DFT results

When an O atom (bonded to 2 Ga and 1 Zn; 2.77 Å from the defect) at an O vacancy holding one H (charge +1; as H on metal; the missing O was bonded to 3 In and 1 Zn; nearest metals Zn at 2.0 Å, In at 2.0 Å, In at 2.7 Å, In at 3.1 Å and Ga at 3.3 Å) in amorphous InGaZnO$_4$ quenched at 3 K/ps is calculated with r2SCAN (remark: such values missed their lab check; a learned potential made the glass), the quadrupole coupling C_Q of ¹⁷O is 2.75 MHz and the field-gradient asymmetry η is 0.74.
We ran HSE06 on r²SCAN geometries on an O atom (bonded to 2 In and 1 Ga; 3.96 Å from the defect) at interstitial H (charge -1; as H on metal; nearest metals In at 1.9 Å, In at 1.9 Å, Ga at 2.8 Å, Ga at 2.9 Å and In at 3.2 Å) in amorphous mixed oxide of indium, gallium and zinc in the atomic proportions 4:2:3 (remark: such values missed their lab check; a learned potential made the glass; usually not the lowest form at this charge) and found that its quadrupole coupling C_Q of ¹⁷O is 5.18 MHz.
We ran HSE06 on r²SCAN geometries on an O atom (bonded to 2 Ga and 2 Zn at 1.84 to 2.15 Å) in amorphous oxide of Ga and Zn in the atomic ratio 2:1 (defect-free, melt-quenched sample 2) (remark: such values missed their lab check; a learned potential made the glass) and found that its quadrupole coupling C_Q of ¹⁷O is 3.00 MHz.
We ran HSE06 on r²SCAN geometries on an O atom (bonded to 2 In and 1 Zn; to 3 In and 1 Zn without the defect; 3.03 Å from the defect) at an O vacancy holding one H (charge -1; as H on metal; the missing O was bonded to 2 In and 1 Zn; nearest metals In at 1.6 Å, In at 1.8 Å, Zn at 2.3 Å, In at 3.2 Å and In at 3.3 Å) in amorphous oxide of In and Zn in the atomic ratio 1:1 (remark: such values missed their lab check; a learned potential made the glass; the structure isn't a minimum in HSE06; it may ionize in a larger cell; metals trap two of the electrons, and in HSE06 such forms are almost never as stable as charge +1) and found that its quadrupole coupling C_Q of ¹⁷O is 3.48 MHz.
When an O atom (bonded to 3 In and 2 Zn at 2.07 to 2.57 Å) in amorphous oxide of In and Zn in the atomic ratio 1:3 (defect-free, melt-quenched sample 1) is calculated with LAK on r²SCAN geometries (remark: such values missed their lab check; a learned potential made the glass; the sign means little, as η is near 1), the quadrupole coupling C_Q of ¹⁷O is -1.66 MHz.